Crystal, Space group, System, Functional, Remark, Result
orthorhombic Mo7TeF48, Immm, -, HSE06+D3, -, volume 17.9 A^3/atom
monoclinic SrAlF5 (strontium aluminum fluoride), P21/c, -, HSE06, -, calculated Eg^dir 9.84 eV
Tb2Pd2In, P4/mbm, -, r2SCAN, -, volume 22.0 A^3/atom
tetragonal Al2CuMn, I4/mmm, -, r2SCAN, -, formation enthalpy -0.22 eV atom⁻¹
monoclinic CoBe15O16, Cm, -, r2SCAN, -, volume 7.1 A^3/atom
monoclinic V15TaZn24O64, Cm, -, r2SCAN, -, calculated bandgap 3.07 eV
monoclinic Cu3AsTe4, Cm, -, r²SCAN+rVV10, -, volume 26.1 A^3/atom
triclinic Ta4Mn2Zn3O16, P1, -, r2SCAN, -, K0 125 GPa
cubic ZnTb16P15, Im-3m, -, r2SCAN, 4f moments left out; the magnetic order is undecided, max. atomic moment 0.30 Bohr magnetons; magnetization 0.03 T; abs((N_↑ − N_↓)/(N_↑ + N_↓)) at EF 24 %
monoclinic NbTi2C, C2/m, -, r2SCAN, -, formation enthalpy -0.48 eV atom⁻¹
monoclinic BiAgTe, C2/m, -, r²SCAN+rVV10, -, formation enthalpy -0.05 eV atom⁻¹
orthorhombic CuAsTe(0 1 1) slab, Pnma, -, r2SCAN, -, surface energy per unit area 0.35 J/m²
trigonal Ge3TeSe2, P3m1, -, r²SCAN+rVV10, -, volume 24.3 A^3/atom
tetragonal FeSc2(0 0 1) slab, I4/mmm, NM calculation, r2SCAN, -, work function Φ 3.24 eV
Co2AlGe2, P-3m1, -, r2SCAN, -, average vacancy-set energy 0.85 eV
orthorhombic lead zirconate, -, -, G₀W₀@r²SCAN (with r²SCAN's spin-orbit coupling added), -, "calculated minimum direct band gap (G0W0+SOC) 3.92 eV; calculated ΔEg (direct minus fundamental, SOC-corrected G0W0) 0.00 eV"